Simulation summary

We ran HSE06 on r2SCAN geometries on a Zn atom (bonded to 3 O and 1 H; to 4 O without the defect; 1.84 Å from the defect) at an O vacancy holding two H (charge 0; as two H on metals; the missing O was bonded to 1 In, 1 Ga and 2 Zn; nearest metals Ga at 1.8 Å, Zn at 2.1 Å, In at 2.4 Å, Zn at 2.6 Å and Ga at 3.3 Å) in a-InGaZnO (In:Ga:Zn = 1:1:4) (remark: such values missed their lab check; a learned potential made the glass) and found that its ⁶⁷Zn quadrupole coupling C_Q (eQV_zz/h) is -29.1 MHz.
We ran PBEsol on Er on Si's site in 4H-SiC (P63mc) (4H polytype, quasi-cubic (k) Si site, charge +1, 2 unpaired electrons) (remark: rough, as its electronic state depends on the k-points) and found that its Er–C interatomic distance (3 closest C neighbours) is 2.20 Å and its separation between erbium and its 4th closest neighboring carbon atom is 2.24 Å.
When lone niobium atom on a free-standing one-layer 1H-WSe2 membrane with a top-side Se vacancy dimer is calculated with RPBE on r2SCAN+rVV10 geometries (remark: the same calculation in r2SCAN+rVV10 missed its lab check; the top is a crossing of two electronic states), the penetration transition-state energy vs. free atom is -1.62 eV and the energy change from an adatom on the pristine sheet to the transition state for crossing the sheet is -0.40 eV.
When the aqueous cleavage of the Ga-O bond of Ga(OH)F(H2O)-OGa(OH)2(H2O) (a cluster model of Ga2O3) by H2O2 (keeping its O-O bond) (3 further explicit waters, etchant at 1 mol/L, a path on which the metal first binds the new group) is calculated with r2SCAN-D4/SMD//B3LYP-D4 (remark: this method missed its lab check; includes the metal's uptake of water; the metal may hold too few waters; forms with a further bridge, which can be much lower, were left out), the free energy of the pre-reaction complex with respect to the isolated reactants at 25 °C is -30.2 kJ/mol, the ΔG‡(TS1) vs. separated reactants (Ga–O formation, 25 °C) is -5.3 kJ/mol, the ΔG of the first intermediate (bond unbroken, new non-aqua ligand on the metal) vs. separated reactants at 25 °C is -20.4 kJ/mol, the Gibbs free energy change from the isolated reactants to the second transition state (involving 2 H transfers) at 25 °C is -6.0 kJ/mol, the G_rel of intermediate 2 after coordination of a new non-water ligand to the metal and before bond cleavage (25 °C, reference: separated reactants) is -27.0 kJ/mol and the G(TS3, Ga-O breaking + H transfer) − G(separated reactants) at 25 °C is 5.1 kJ/mol.
We ran PBE0-D3(BJ) on r2SCAN+rVV10 geometries on one triplet O2 molecule in amorphous Al3O3N (at one cell's bottleneck, in a ring of 5 Al and 5 O atoms, centred 1.22 Å from the nearest atom of the undisturbed glass, closest contact O to O 1.98 Å) (remark: not checked against measurements; a learned potential made the glass; bonds of the glass change; the search can miss sites where the gas takes an electron or reacts; for the intact gas, which may also react with the glass; the gas is partly an ion, which semilocal DFT favours; some of the gas's spin passes to the glass; a lower path may be missing) and found that its permeation energy barrier ΔE_perm (top of the easiest pathway through the glass, with the free gas as zero) is 5.58 eV and its diffusion energy barrier ΔE_diff (top of the easiest pathway through the glass, with the lowest-energy site as zero) is 4.18 eV.
When a vanadium-for-Y substitution in rhombohedral YOF is calculated with DD-RSH-CAM, the d_min(V–O), q = -4 is 2.08 Å and the displacement of V from the lattice site in charge state -4 is 0.89 Å.
We ran HSE06 on F on O's site next to Nb on Zr's site in monoclinic ZrO2 (P21/c) (charge 0, spin 1, on the O site with 3 Zr at a mean 2.09 Å, about C1 symmetry) and found that its net unpaired spin on all fluorine atoms combined is 0.06 electrons, its net unpaired spin on all niobium atoms combined is 1.50 electrons, its net unpaired spin on all oxygen atoms combined is 0.35 electrons and its net unpaired spin on all zirconium atoms combined is 0.09 electrons.
We ran r2SCAN+rVV10 on the reaction Al-O + H2 → Al-H + H-O of one molecule with one Al-O bond in amorphous Zr2Al2O7 network (at one 1.81 Å bond picked for a low product, with the attacked Al bonded to 5 O, and the leaving O to 2 Al and 1 Zr at angles of 104° and 136° to the bond, with the molecule beside it, before it reacts) (remark: a learned potential made the glass) and found that its Al···O separation of the attacked centre and the leaving atom is 1.87 Å, its interatomic distance from the attacked Al center to the attacking H of the reacting molecule is 2.06 Å, its H–H separation between the attacking and transferring atoms of the molecule is 0.77 Å and its leaving O–transferred H separation is 2.19 Å.
We ran r2SCAN+rVV10 on the band of the symmetric N-C stretch of CH3 bonded to N (3 modes per cell) at the reacting site after the step La-O-H* + Hf(NMe2)4 → La-O-Hf(NMe2)3* + HNMe2 (earlier: LaCp3 binds at O-H and loses Cp as CpH, then H2O replaces the grafted group's Cp with OH, releasing CpH (twice)) on α-cristobalite SiO2(101) with 4.9 single silanols per nm² (1.6 nm² cell) (remark: such values missed their lab check in r2SCAN+rVV10; other bonds also changed, which the equation doesn't show; the product may have lower forms) and found that its mean harmonic wavenumber weighted by IR intensity is 959 cm-1 and its ω_harm (D in place of H) is 833 cm-1.
We ran r2SCAN on an O atom (bonded to 2 Ga and 1 Zn; 2.76 Å from the defect) at an O vacancy (charge +2; the missing O was bonded to 3 Ga and 1 Zn; nearest metals Zn at 2.3 Å, Ga at 2.4 Å, Ga at 2.5 Å, Ga at 2.6 Å and Ga at 3.2 Å) in a-GaZnO (Ga:Zn = 5:1) (remark: such values missed their lab check; a learned potential made the glass; includes a lasting rearrangement of the glass) and found that its ¹⁷O C_Q is 5.86 MHz and its electric field gradient asymmetry parameter is 0.16.
When a surface Cu atom (bonded to O, and to O of the adsorbate; 0.6 Å below the adsorbate-free surface's top heavy atom) beside intact adsorbed acetic acid on clean Cu2O(111) surface (coverage 0.81 × 10¹⁴ cm⁻²) is calculated with HSE06 ΔSCF on r2SCAN+rVV10 geometries (remark: its lab check passed, but had no case like this; another termination may be more stable; the surface is metastable, as it has a lower form; includes a rearrangement of the slab; less sure for a transition metal in a compound), the ΔEB(Cu 2p3/2) relative to the substrate line is 0.29 eV.
We ran r2SCAN+rVV10 on the band of the symmetric N-H stretch of weakly hydrogen-bonded NH2 bonded to Hf and Si (one mode per cell) at the reacting site after the step N-H* + HfBr4 → N-HfBr3* + HBr on β-Si3N4(0001) with 6.0 NH2/nm² and 6.0 NH/nm² (supercell cross-section 1.5 nm²) (remark: such values missed their lab check in r2SCAN+rVV10; the product may have lower forms) and found that its harmonic wavenumber is 3427 cm-1 and its ω_harm (D in place of H) is 2479 cm-1.
We ran r2SCAN on an O atom (bonded to 1 Ga and 2 Zn; 2.02 Å from the defect) at interstitial H (charge -1; as a hydroxyl; nearest metals Zn at 2.4 Å, Zn at 2.5 Å, Ga at 2.6 Å, Zn at 2.7 Å and Ga at 3.2 Å) in a-GaZnO (Ga:Zn = 1:2) (remark: not checked against measurements; a learned potential made the glass; the structure isn't a minimum in HSE06; metals trap two of the electrons, and in HSE06 such forms are almost never as stable as charge +1; includes a lasting rearrangement of the glass; without the cell's charged background, about 0.2 eV higher per unit of positive charge; with the core hole its sign may differ) and found that its O 1s BE shift (initial state only) vs. mean O BE of the defect-free film is -0.51 eV and its ΔEB(O 1s, initial state) with respect to the same site in the defect-free cell is 0.24 eV.
When diffusion of S along the Rh(111)–TaN(0001) coincidence boundary, with N-terminated WC-type TaN (coincidence-site match of 16:13 surface cells, θ = 13.9°, TaN strain 1.5%, 1.5%) is calculated with r2SCAN (remark: this method missed its lab check; an idealized interface), the [-101] diffusion activation energy, migration plus any defect formation is 1.55 eV, the [1-21] diffusion activation energy, migration plus any defect formation is 1.55 eV, the change in diffusion activation energy from bulk to boundary (direction of lowest activation energy) is -0.62 eV and the activation energy of the triple product sδD_gb minus that of bulk diffusion (easiest direction) is -1.92 eV.
We ran rev-vdW-DF2 on the reaction Ni(CH2CHCH2)(Cp)* → Ni(CH2CHCH2)* + (Cp)* on Ni/Si-terminated NiSi(111) precovered with 5.2 Cl per nm² (cell cross-section 1.16 nm^2) (remark: the saddle has no imaginary mode on a rigid slab; the layer rearranges into a higher form than its reference, and a lower one may exist; the search may have missed a lower arrangement of the layer; DFT didn't follow the whole path) and found that its breaking Ni-C bond distance at the TS is 2.42 Å, its q_ads(TS), net Bader charge is -0.68 e and its ΔE_ZPE‡ for the forward reaction is -0.04 eV.
We ran rev-vdW-DF2 on the band of the bend of OH bonded to two Hf (the 3rd highest in wavenumber of 6 such; one mode per cell) at the reacting site before the step O-H* + O-HfCl3* → (O)2HfCl2* + HCl (earlier: HfCl4 binds at O-H and loses Cl as HCl) on a-HfO2 (6.7 OH/nm²) (supercell cross-section 1.2 nm²) (remark: not checked against measurements; one small patch, and a learned potential made the glass) and found that its infrared band strength per cell for out-of-plane polarisation is 51 km/mol.
When an O atom (bonded to 3 Ga; 3.94 Å from the defect) at interstitial H (charge -1; as a hydroxyl; nearest metals Ga at 2.3 Å, Ga at 2.4 Å, Ga at 2.6 Å, Ga at 2.7 Å and Ga at 2.8 Å) in a-InGaZnO (In:Ga:Zn = 1:4:1) is calculated with HSE06 on r2SCAN geometries (remark: such values missed their lab check; a learned potential made the glass; metals trap two of the electrons, and in HSE06 such forms are almost never as stable as charge +1; includes a lasting rearrangement of the glass), the ¹⁷O C_Q is 5.74 MHz.
We ran r2SCAN+rVV10 on the reaction Si-H* + SiH3(NiPr2) → Si-SiH3* + HNiPr2 (ligand exchange on a hydrogen-ended surface) on Si(110) with one H atom bonded to every first-layer Si atom (periodic surface cell, 1.25 nm²) (remark: not checked against measurements) and found that its energy of adsorption before reaction, with negative values for bound states is -0.44 eV, its energy of reaction between isolated reactants and isolated products is 0.07 eV, its reaction energy from separated reactants to adsorbed products, before desorption is -0.21 eV and its E_des of the gaseous product is 0.28 eV.
When an In atom (bonded to 4 O; to 5 O without the defect; 2.62 Å from the defect) at an O vacancy holding two H (charge +2; as one H on metal and a hydroxyl; the missing O was bonded to 1 In and 2 Ga; nearest metals Ga at 1.8 Å, In at 2.2 Å, Ga at 2.5 Å, Ga at 3.4 Å and Ga at 3.8 Å) in a-InGaZnO (In:Ga:Zn = 2:3:1) is calculated with HSE06 on r2SCAN geometries (remark: such values missed their lab check, which had only other elements; a learned potential made the glass), the ¹¹⁵In quadrupolar coupling constant C_Q is 465 MHz.
When Al substituting for Si at the coincidence interface of tetragonal WSi2(110) with Si-terminated 3C-SiC(111) (one solute atom per 0.71 nm², matched at 4:9 surface cells, rotated by 0.2°, SiC strained by -1.7% and -2.5%) is calculated with PBEsol (remark: not checked against measurements; an idealized interface, with no sites tried inside the SiC), the solute segregation energy to the energetically preferred site from a substitutional site in bulk WSi2 (negative if bound) is 0.09 eV.
When the reaction RuH(PF3)3* → RuH(PF3)2* + PF3* on Al/Ru-terminated RuAl(110) is calculated with harmonic transition-state theory on RPBE//rev-vdW-DF2 (remark: an earlier saddle may be higher), the log10 of the forward rate constant in s⁻¹ at 200 °C is 9.5, the log10 of the forward rate constant in s⁻¹ at 300 °C is 10.0, the log10 of the forward rate constant in s⁻¹ at 400 °C is 10.4 and the lg(k_rev/s⁻¹) at 300 °C, site-normalised, unit coverages is 5.2.
We ran HSE06 on Cu_i–Zn_Al in alpha-Al2O3 (most favourable atomic arrangement for each defect charge) (remark: the supercell may bias an open shell's anisotropy; not checked against measurements) and found that its change in defect formation energy at -1.5% volumetric strain under hydrostatic deformation, charge state +1, Fermi level at the VBM is 373 meV, its change in defect formation energy at +1.5% volumetric strain under hydrostatic deformation, charge state +1, Fermi level at the VBM is -362 meV, its strain-induced shift in formation energy under -2% in-plane biaxial strain on (001), q = +1, EF = E_VBM is 526 meV, its strain-induced shift in formation energy under +2% in-plane biaxial strain on (001), q = +1, EF = E_VBM is -273 meV, its E_form(ε = -1%) − E_form(ε = 0), uniaxial σ ∥ [100], q = +1, EF = EV, lowest-energy orientation is 70 meV and its E_form(ε = +1%) − E_form(ε = 0), uniaxial σ ∥ [100], q = +1, EF = EV, lowest-energy orientation is -81 meV.
When Zr_W in W (Pm-3n) (most stable of the symmetry-inequivalent sites) is calculated with PBEsol on r2SCAN geometries (remark: not checked against measurements), the dissolution energy of Zr, referenced to bulk Zr is 0.35 eV.
We ran optB88-vdW on rev-vdW-DF2 geometries on an ordered monolayer of the thiol C8H18S (R-SH → RS* + ½ H2, R = octyl) on pristine Re(0001) (Γ = 5.08 molecules nm⁻², 1/cell) (remark: not checked against measurements) and found that its SAM formation energy per molecule vs the unfunctionalized surface and gas-phase precursor (negative if exothermic) is -2.69 eV.
When one Sr atom on unsupported 1H-MoS2 monolayer with three S columns removed around a single ring (at its adsorption site) is calculated with r2SCAN+rVV10 (remark: this method missed its lab check), the atom–sheet distance, measured from the sheet's mid-plane is 2.85 Å.
When bismuth incorporated on the aluminum sublattice in Ga3AlP4 (P-43m, cubic) (an ordered alloy) is calculated with HSE06, the maximum stable charge state is 2 e and the minimum stable charge q_min is 0.00 e.
When an Si₂=N• dangling bond with added F near the polar-face Si3N4/GaN interface (Si3N4/GaN interface #1 (Ga-polar, (0001)), 2.7 Å on the amorphous Si3N4 side) is calculated with HSE06 (remark: one site in one model; shallow levels aren't counted; a lower structure may be missing; the passivant doesn't stay bonded at the defect; the defect moves or rebonds away from this site), the charge state with minimum formation energy at the GaN VBM is 0.00 e and the stable defect charge state at EF = EC of GaN is -2 e.
When the reaction Al(N(CH3)2)Cl* → Al(N(CH3)2)* + Cl* on Al-terminated D023-ZrAl3(110) is calculated with optB88-vdW//rev-vdW-DF2 (remark: this method puts whole depositions too far uphill), the ΔrE for separately adsorbed species is 0.46 eV.
When Ar-doped Σ7 (321)[-111] symmetric tilt grain boundary in bcc Mo (solute concentration at the boundary of 1 atom/0.93 nm²) is calculated with r2SCAN (remark: not checked against measurements), the surface segregation energy from a substitutional site in bulk Mo, solute at its most stable site on either fracture surface (negative if bound) is -8.57 eV.
When single F atom on free-standing 1L h-BN with a 5-7-7-5 Stone–Wales defect (the relaxed defect's two sides differ, and one is called the upper, at its deepest site) is calculated with HSE06-D3(BJ) on r2SCAN+rVV10 geometries (remark: bonds of the sheet break open; new bonds form within the sheet; the atom heals the defect), the net magnetic moment is 1 μ_B and the calculated band gap at Γ for a periodic sheet of 72 atoms is 0.40 eV.
We ran HSE06+rVV10 on r2SCAN+rVV10 geometries on single Cd atom on Se-deficient freestanding monolayer 1T-PtSe2, with a closest pair of Se atoms removed from the top and bottom surfaces (remark: not checked against measurements; leaving the opening costs more) and found that its through-sheet diffusion barrier from where the atom lands is 0.99 eV.
We ran ωB97M-V/SMD//B3LYP-D4 on the third transition state in the aqueous cleavage of the Si-N bond of Si(OSiH3)3-NHSiH3 (a cluster model of silicon oxynitride) by water (helped by NH3) (3 further explicit waters, etchant at 1 mol/L, associative path; at this point: H transfer) and found that its Wiberg bond index of the Si–N bond to the leaving group is 0.57, its q_IAO(central Si) is 1.83 e and its intrinsic atomic orbital (IAO) charge of the departing nitrogen is -1.02 e.